DFT results

Formula & Space group & Case & Method & Remark & Result \\
\hline
Al$_{4}$ZnNi & I4$_{1}$/amd & - & SevenNet-l3i5 (machine-learned potential) & - & G$_{Hill}$ 24.52 GPa; Young's modulus (Voigt–Reuss–Hill average) 67.42 GPa; single-crystal elastic constant C11 100.5 GPa; single-crystal elastic constant C12 83.25 GPa; single-crystal elastic constant C13 76.20 GPa; single-crystal elastic constant C33 140.0 GPa \\
Sc$_{4}$O$_{5}$ & I4/m & (001) face, 6.5 Å film & HSE06 hybrid DFT & - & density of states N(E) averaged over approximately E$_{F}$ ± 0.2 eV 0.273 states/eV per atom \\
Zn$_{2}$Mg$_{2}$HgSeTe$_{4}$ & Cm & - & DFT (PBEsol) & doubtful: the gap is so narrow that the bands may be inverted & electron effective mass 0.06 mₑ \\
trirutile-type Bi$_{2}$MgO$_{6}$ & - & Na incorporated on the Bi sublattice (Na$_{\mathrm{Bi}}$), 1 in 8 & r2SCAN meta-GGA & - & lattice parameter a 4.857 Å; cell length c 9.861 Å; average distance from the dopant site to its 6 nearest neighbors 2.264 Å; relative change in mean atomic volume 1.603 % \\
MoWNb$_{2}$ & F-43m & neutral Nb-on-Mo antisite defect (Nb$_{\mathrm{Mo}}$), 32-atom cell & r2SCAN meta-GGA & - & mean radial displacement of the defect's first coordination shell (positive outward) 0.026 Å; maximum host-atom displacement 0.026 Å \\
Cu$_{2}$NiCo & R3m & (11-20) face, 6.2 Å film & HSE06 hybrid DFT & - & magnetic moment per atom 0.71 Bohr magnetons per atom \\
Ca$_{9}$TeSe$_{2}$C$_{9}$ & P-62m & - & r2SCAN meta-GGA & - & enthalpy of formation -0.77 eV/atom \\
ZnIn2SiO6 & R-3 & Cd substituting for Zn, 1 in 4 & HSE06 hybrid DFT & doubtful: it includes the strain energy of another functional's geometry & ΔE$_{sub}$ 1.22 eV \\
ZrRb$_{2}$Cl$_{4}$Br$_{2}$ & C2/m & - & r²SCAN+SOC & doubtful & electron effective mass 1.95 mₑ \\
Sc$_{8}$Te & P-62m & neutral C interstitial (C$_{\mathrm{i}}$), 27-atom cell, Te-rich & HSE06 hybrid DFT & doubtful: it includes the strain energy of another functional's geometry & ΔE$_{f}$ -1.56 eV \\
V$_{2}$O$_{3}$F$_{3}$ & P1 & - & r2SCAN meta-GGA & - & largest atomic spin magnetic moment 0.504 μB \\
KCrO2 & C2/m & - & LAK & - & largest atomic spin magnetic moment 2.846 μB \\